Computed values

crystal  space group  method  remark  top optical phonon [cm⁻¹]
IrCoCuAl  F-43m  r²SCAN  without LO-TO splitting  327